## thermal ALD of Mo on Mo(321) from Mo(N(CH3)2)4, then HCOOH, doses: 10 Pa for 2 s then 100 Pa for 10 s, with 5 s purges
a mean-field microkinetic model on rev-vdW-DF2 (worse than guessing on published processes) results
remark: this model missed its lab check; every site acts as a step edge in the model; the model has no sink for the precursor's carbon, so any that stays limits growth; saturation is unsure, as dense layers rebuild the surface; self-limited growth
net per-cycle Mo growth at 400 °C: 1.8 atoms/nm²

## Mo₃Si thermal ALD with alternating MoO₂Br₂ and Si₃H₈ pulses, MoO₂Br₂ first, on Si-terminated Mo₃Si(110), doses: 10 Pa for 2 s then 100 Pa for 10 s, with 5 s purges
a mean-field microkinetic model on rev-vdW-DF2 (worse than guessing on published processes) results
remark: this model missed its lab check; some by-products' volatility is assumed; saturation is unsure, as dense layers rebuild the surface; no growth of Mo3Si, with solid SiO2 favoured; that may be false, as this functional puts deposition too far uphill; not yet steady
net per-cycle Mo growth at 100 °C: 0.016 atoms/nm²
net per-cycle Si growth at 100 °C: 0.031 atoms/nm²

## thermal ALD cycle MoF₅ → purge → Si₂H₆ → purge for MoSi₂ on Si-terminated MoSi₂(112) of the tetragonal phase, doses: 10 Pa for 2 s then 100 Pa for 10 s, with 5 s purges
a mean-field microkinetic model on optB88-vdW//rev-vdW-DF2 (worse than guessing on published processes) results
remark: this model missed its lab check; growth from the precursor alone may be false; saturation is unsure, as dense layers rebuild the surface; unlimited, CVD-like growth from an endless supply of gas, off the film's composition
net per-cycle Mo growth at 100 °C: 160 atoms/nm²
net per-cycle Si growth at 100 °C: 0.00 atoms/nm²